DFT results

rev-vdW-DF2//r2SCAN+rVV10 predicts that the reaction O-[C3H9Si]* + ZrCp(NMe2)3 → O-Zr(C5H5)(NMe2)2* + [C3H9Si]NMe2 (ZrCp(NMe2)3 = (cyclopentadienyl)tris(dimethylamido)zirconium) at a full inhibitor layer of (dimethylamino)trimethylsilane (bound by SiMe3(NMe2) + H* → SiC3H9* + C2H7N; 2.5 per nm²) on a-HfO₂ slab with 6.7 surface OH per nm² (1.19 nm² cell) (remark: not checked against measurements; a spectator ligand has slipped on or left its metal; one patch of a glass that a learned potential made) has a reaction energy (from the separated reactants to the adsorbed products) of 1.02 eV.